DFT results

At the r2SCAN level, CoFe (space group No. 74) shows a field gradient Vzz (Fe) of 1.37 ×10²¹ V/m², a field gradient's asymmetry (Fe) of 0.43, a field gradient Vzz (Co) of 0.93 ×10²¹ V/m², a field gradient's asymmetry (Co) of 0.93, a quadrupole coupling size (Co) of 9.40 MHz and a highest NQR line (Co) of 1.83 MHz.